Simulation summary

At the HSEsol level, Cd2HgO3 (cadmium mercury oxide) [Cc, no. 9] (remark: doubtful: it includes the strain energy of another functional's geometry) shows a formation energy referenced to the C2/c phases of HgO and CdO of 31.33 meV atom⁻¹.
According to r²SCAN+D4, Cd5HgO6 (cadmium mercury oxide) [C2/m, no. 12] (remark: doubtful: it includes the strain energy of another functional's geometry) has a formation energy referenced to the C2/c phases of HgO and CdO of 24.60 meV atom⁻¹.
According to HSE06+D3(BJ), CdHg5O6 [P-1] (remark: doubtful: it includes the strain energy of another functional's geometry) has a formation energy referenced to the C2/c phases of HgO and CdO of 21.08 meV atom⁻¹.